{"formula": "HfTe5", "case": "2D form, in-plane strain: +3%, biaxial", "xc": "r²SCAN", "mean distance to the nearest neighbour [Å]": 2.900, "height between the outermost atoms [Å]": 5.347, "shortest distance from Hf to its first shell of neighbours [Å]": 2.984, "longest distance from Hf to its first shell of neighbours [Å]": 3.027}
{"formula": "TiCrC2", "sg": "R-3m", "xc": "LDA", "remark": "doubtful", "density of states within about 0.2 eV of the Fermi level [states/eV per atom]": 0.506, "mean Fermi velocity [10⁵ m/s]": 2.753}
{"formula": "AlRuCo", "sg": "F-43m", "xc": "r²SCAN", "remark": "doubtful", "mean Fermi velocity [10⁵ m/s]": 4.026}
{"formula": "alpha-Mg3Sb2", "case": "+1% equibiaxial strain in (11-20)", "xc": "GW (G₀W₀@PBE)", "calculated band gap [eV]": 0.5, "lab value": "unstrained Mg3Sb2 (α, P-3m1): band gap 0.82 eV (298 K)"}
{"formula": "ScLaB2Se6", "sg": "R-3", "xc": "GGA-PBEsol", "hole mass (harmonic mean over directions) [m_e]": 0.494}
{"formula": "W2O3Se3", "sg": "Cmm2", "xc": "PBE+D3(BJ)", "volume [Å³ per atom]": 25}
{"formula": "AlSc3N", "sg": "Pm-3m", "xc": "GGA-PBEsol", "bulk modulus [GPa]": 117}
{"formula": "Ga2Y", "sg": "P6/mmm", "case": "+3% strain applied along the [0001] axis", "xc": "r²SCAN", "mean transverse strain [%]": -0.320}